rVV10 gives orthorhombic In2ClI in Amm2, orthorhombic ((001) plane strained biaxially by +1.2%) a calculated minimum vertical band gap of 1.259 eV. SevenNet-0 (machine-learned potential) gives rhombohedral LiTlF4 in R-3m, rhombohedral an enthalpy of formation of -2.1 eV/atom.